Simulation summary

substitutional F at the O site in low-density amorphous InGaZnO4 (ρ = 5.53 g/cm³), O site with d(O–Zn) = 1.98 Å and d(O–In) = 2.15, 2.40, 2.40 Å in the defect-free cell, ε_F at CBM, μ = ½E(F2) and ½E(O2); HSE06 (relaxed in HSE06) (remark: a learned potential made the glass; not checked against measurements; one site in one model); formation energy (charge +1): -1.53 eV; formation energy (charge -1): -0.30 eV
molecule of N2 occupying an interstice in an amorphous oxide of Ga and Zn in the atomic ratio 1:5, void-adjacent site where it sits as molecular N2 in charge state 0, one N bonded to Zn at 2.44 Å and the other to no metal, E_F at the CBM, relative to N2 gas; HSE06 (relaxed in HSE06) (remark: a learned potential made the glass; not checked against measurements; without dispersion; one site in one model); formation energy (charge 0): 1.11 eV